formula, case, method, remark, "common logarithm of the pre-exponential diffusion constant D₀ in cm² s⁻¹, charge state +1, 100 to 400 °C"
H interstitial in low-density amorphous InGaZnO4 (5.24 g/cm³), "N = 168 atoms, sample 6", HSE06 (relaxed in HSE06) + transition-state theory with r²SCAN prefactors, "a learned potential made the glass; the activation energy is too high, to judge by measurements", -1.3